Computed values

[PET-OMat-S (machine-learned potential)] (101)-oriented tetragonal AuIrSr4 surface in P4/mmm, film thickness 16.9 Å: surface energy γ = 0.3 J m-2
[SCAN+rVV10] (100)-oriented tetragonal Hg4CdSe4Te surface in I-4m2, film thickness 6.6 Å (remark: doubtful: it includes the strain energy of another functional's geometry): surface energy γ = 0.3 J m-2
[DFT-r2SCAN] (110)-oriented tetragonal AgBSe2 surface in I-42d, film thickness 8.0 Å: surface energy γ = 0.2 J m-2
[SCAN+rVV10] (0001)-oriented trigonal Au6GeBi2 surface in P-3m1, film thickness 17.4 Å (remark: doubtful: it includes the strain energy of another functional's geometry): surface energy γ = 0.8 J m-2
[PET-OMat-S (machine-learned potential)] (001)-oriented orthorhombic NiMgO3 surface in Pnma, film thickness 7.3 Å: surface energy γ = 1.0 J m-2
[HSEsol] (010)-oriented orthorhombic PtIr5 surface in Cmmm, film thickness 17.3 Å (remark: doubtful: it includes the strain energy of another functional's geometry): surface energy γ = 3.9 J m-2
[r2SCAN+SOC] (100)-oriented tetragonal Pd7Mo surface in I4/mmm, film thickness 7.8 Å (remark: doubtful: it includes the strain energy of another functional's geometry): surface energy γ = 1.9 J m-2
[r2SCAN+SOC] TiTa2NbC4 in I-4m2, (100) surface, 6.6 Å film (remark: doubtful: it includes the strain energy of another functional's geometry): surface energy γ = 1.6 J m-2
[TPSS] IrSbP in P21/c, (010) surface, 6.2 Å film (remark: doubtful: it includes the strain energy of another functional's geometry): surface energy γ = 1.2 J m-2
[r2SCAN+rVV10] (100)-oriented tetragonal Ga5Mn2 surface in P4/mbm, film thickness 13.0 Å (remark: doubtful: it includes the strain energy of another functional's geometry): surface energy γ = 1.3 J m-2
[DFT-HSE06] (11-20)-oriented trigonal Ga2InN2As surface in P3m1, film thickness 3.6 Å (remark: doubtful: it includes the strain energy of another functional's geometry): surface energy γ = 0.4 J m-2
[DFT (LDA)] (101)-oriented cubic ZnCa surface in Pm-3m, film thickness 10.2 Å (remark: doubtful: it includes the strain energy of another functional's geometry): surface energy γ = 0.8 J m-2
[PET-OMat-S (machine-learned potential)] (010)-oriented orthorhombic AlGa2Ru3 surface in Cmmm, film thickness 19.0 Å: surface energy γ = 1.6 J m-2
[optB86b-vdW] (001)-oriented orthorhombic Sc3SeS2 surface in Immm, film thickness 5.6 Å (remark: doubtful: it includes the strain energy of another functional's geometry): surface energy γ = 1.4 J m-2
[PET-OMat-S (machine-learned potential)] (10-10)-oriented trigonal CoRh5 surface in P-3m1, film thickness 6.9 Å: surface energy γ = 2.3 J m-2
[HISS] BaAgF5 in P-1, (010) surface, 13.5 Å film (remark: doubtful: it includes the strain energy of another functional's geometry): surface energy γ = 0.4 J m-2
[EAM (force field)] (100)-oriented tetragonal NiCo2W surface in I-4m2, film thickness 3.5 Å: surface energy γ = 2.2 J m-2
[DFT (LDA)] (10-10)-oriented hexagonal InPd2Ti surface in P63/mmc, film thickness 11.4 Å (remark: doubtful: it includes the strain energy of another functional's geometry): surface energy γ = 2.1 J m-2
[HSE12s] (010)-oriented monoclinic In2Ni2Ca surface in C2/m, film thickness 6.0 Å (remark: doubtful: it includes the strain energy of another functional's geometry): surface energy γ = 1.0 J m-2
[DFT-r2SCAN] (100)-oriented orthorhombic calcium metastannate surface, film thickness 8.5 Å: surface energy γ = 1.5 J m-2
[vdW-DF-cx] (100)-oriented tetragonal RuCrTa6 surface in I4/mmm, film thickness 6.7 Å (remark: doubtful: it includes the strain energy of another functional's geometry): surface energy γ = 3.3 J m-2
[DFT-HSE06] (100)-oriented tetragonal VNa2KO4 surface in I-42m, film thickness 8.6 Å: surface energy γ = 0.5 J m-2
[MACE-MPA-0 (machine-learned potential)] (100)-oriented tetragonal GaIn2As2Sb surface in I-4m2, film thickness 10.7 Å: surface energy γ = 0.4 J m-2
[HISS] (100)-oriented monoclinic GaSn2CuO4 surface in C2/m, film thickness 11.3 Å (remark: doubtful: it includes the strain energy of another functional's geometry): surface energy γ = 0.2 J m-2
[DFT-HSE06] (100)-oriented orthorhombic Zn2Cd3S3Se2 surface in Imm2, film thickness 8.1 Å: surface energy γ = 0.3 J m-2
[MEAM (force field)] (110)-oriented tetragonal Ni4Co surface in I4/m, film thickness 7.8 Å: surface energy γ = 2.1 J m-2
[DFT-HSE06] Mo5Ir4Rh in P4/mmm, (110) surface, 3.9 Å film (remark: doubtful: it includes the strain energy of another functional's geometry): surface energy γ = 3.2 J m-2
[DFT-PBEsol] Pt5Au in P4/mmm, (110) surface, 7.9 Å film: surface energy γ = 2.0 J m-2
[r2SCAN+D3(BJ)] (110)-oriented tetragonal VTiO4 surface in I41md, film thickness 11.4 Å (remark: doubtful: it includes the strain energy of another functional's geometry): surface energy γ = 1.0 J m-2
[DFT-HSE06] (100)-oriented tetragonal ZnCu2Sr2O2Se2 surface in I4/mmm, film thickness 4.0 Å: surface energy γ = 0.7 J m-2
[PET-OMAD-S (machine-learned potential)] (001)-oriented orthorhombic Sc2SiSe surface in Cmcm, film thickness 7.4 Å: surface energy γ = 1.3 J m-2
[DFT-PBEsol] (010)-oriented orthorhombic CaBa5 surface in Amm2, film thickness 8.5 Å (remark: doubtful: the cells may differ in a second way, such as a distortion that only some of them made, so their differences needn't come from the stated change): surface energy γ = 0.4 J m-2